Computed values

K1 Pd1 Pu2 Se4 in Cmcm, no. 63 by r²SCAN+rVV10 -> net magnetic moment μ 1.17 μ_B/atom
Cl6 Fr2 K1 Yb1 in Fm-3m, no. 225 by r²SCAN+rVV10 -> net magnetic moment μ 0.10 μ_B/atom
Al5 Co1 Mn1 in P4/mmm, no. 123 by r2SCAN meta-GGA -> net magnetic moment μ 0.50 μ_B/atom
Ba2 Cu1 N2 in I4/mmm, no. 139 by r2SCAN meta-GGA -> net magnetic moment μ 0.20 μ_B/atom
Ag3 Br2 Cl6 Pt1 in C2/m, no. 12 by r²SCAN+rVV10 -> net magnetic moment μ 0.00 μ_B/atom
Ir1 Pd5 Ti6 in Immm, no. 71 by r2SCAN meta-GGA -> net magnetic moment μ 0.00 μ_B/atom
Al1 La1 Sc1 in P4/nmm, no. 129 by r2SCAN meta-GGA -> net magnetic moment μ 0.30 μ_B/atom
Co1 Ge1 O1 Se1 in Pca2_1, no. 29 by r2SCAN meta-GGA -> net magnetic moment μ 0.00 μ_B/atom
Cl6 In1 Np1 Rb1 in P4_2nm, no. 102 by r²SCAN+U -> net magnetic moment μ 0.33 μ_B/atom
Cl8 K1 Mg1 Pu2 in P2/m, no. 10 by r²SCAN+rVV10 -> net magnetic moment μ 0.92 μ_B/atom
Ba1 Sb2 Sc2 in I4/mmm, no. 139 by r²SCAN+rVV10 -> net magnetic moment μ 0.36 μ_B/atom
Co3 La1 P2 in C2/m, no. 12 by r2SCAN meta-GGA -> net magnetic moment μ 0.04 μ_B/atom
F6 Li1 Sr1 Ti1 in Cc, no. 9 by r²SCAN+U -> net magnetic moment μ 0.11 μ_B/atom
Ti1 W2 in Fmmm, no. 69 by r2SCAN meta-GGA -> net magnetic moment μ 0.00 μ_B/atom
LaY3 in Cmcm by r2SCAN meta-GGA -> net magnetic moment μ 0.54 μ_B/atom
Ca4 F10 Na1 in C2/m, no. 12 by r2SCAN meta-GGA -> net magnetic moment μ 0.07 μ_B/atom